Calculated properties

[HSE06 on r2SCAN geometries] low-density amorphous InGaZnO4 (5.53 g/cm³), O atom (neighbours Ga at 1.77 Å (which has 3 O), In at 2.18 Å (5 O), In at 2.21 Å (5 O); 2.66 Å from the defect) at an O vacancy (charge +2; the missing O was bonded to 1 In, 1 Ga and 2 Zn; nearest metals Ga at 2.4 Å, In at 2.5 Å, Zn at 2.5 Å, Zn at 2.8 Å and Ga at 3.2 Å) (remark: such values missed their lab check; a learned potential made the glass): quadrupole coupling C_Q of ¹⁷O = 7.17 MHz, field-gradient asymmetry η = 0.04